Cl-covered Si(001)-2×1, band of the antisymmetric Si-Cl stretch of Cl bonded to Si (2 modes per cell) at the reacting site after the step SiCl2(g) + Cl* → SiCl3* (at a surface Ge atom next to Ge), 2.4 nm² cell by PBEsol (remark: the product may have lower forms) => harmonic wavenumber (intensity-weighted mean) 581 cm-1
Q³ α-cristobalite SiO2(101) surface (4.9 SiOH nm⁻²), band of the antisymmetric deformation of CH3 bonded to In (4 modes per cell) at the reacting site after the step O-H* + InMe3 → O-InMe2* + CH4, cell area 1.6 nm² by PBEsol (remark: such values missed their lab check in r2SCAN+rVV10; the product may have lower forms) => harmonic wavenumber (intensity-weighted mean) 1378 cm-1